Simulation summary

crystal, symmetry, method, remark, elastic stiffness constant C44 [GPa], νH, longitudinal wave speed cL in a polycrystal [km s⁻¹], transverse wave speed cT in a polycrystalline solid [km s⁻¹], θD from elastic constants [K]
CaZnO2, P-4m2, rigid-ion Morse (force field), doubtful: it relaxed to a cell whose proportions differ from the given one's by over 8%, 8.19, 0.442, 5.602, 1.800, 249.3